First-principles data

| formula | symmetry | system | method | calculated E_gap [eV] |
|---|---|---|---|---|
| Mg2TiSiO6 | R3, rhombohedral | at 6 GPa | r2SCAN0 | 6.3 |
| HZO (HfZrO4) | Pmmn, orthorhombic | +1.6% biaxial strain in the (001) plane | GW (G0W0@PBE) | 5.4 |